rev-vdW-DF2 predicts that the reaction Rh(hfac)(CO)2* → Rh(hfac)(CO)* + CO* on Rh(211) precovered with 5.6 CO per nm² (1.78 nm² cell, hfac: hexafluoroacetylacetonate) (remark: this method missed its lab check on clean surfaces' barriers) has an activation barrier from the adsorbed reactant of 0.20 eV and an energy of the transition state relative to the gas-phase reactant of -2.28 eV.